Crystal	Space group	System	Method	Density of states within about 0.4 eV of the Fermi energy [states/eV per atom]	Spin polarisation near the Fermi level [%]	net spin magnetic moment per cell [μ_B]	Highest spin magnetic moment among all atomic sites [μ_B]
S7SeVW3	P3m1	neutral missing sulfur atom (Va_S) (site 6 of 7), 36-atom simulation cell	r2SCAN meta-GGA	0.129	-43.00	2.799	0.929